crystal & space group & case & functional & remark & result \\
\hline
hcp Hf & P63/mmc & +1.5% shear strain between [0001] and [11-20] & r2SCAN meta-GGA & - & DOS near EF (about ±0.2 eV) 0.669 states/eV per atom; Fermi velocity averaged over the Fermi surface 4.549 10⁵ m/s; free-carrier plasma energy averaged over all directions 4.276 eV; ρ0λ averaged over transport directions 14.05 10⁻¹⁶ Ω m²; strain energy 1.003 meV atom⁻¹; shearing stress 0.940 GPa \\
cubic rhenium(VI) oxide & - & - & GGA-PBE & doubtful & DOS near EF (about ±0.2 eV) 0.218 states/eV per atom \\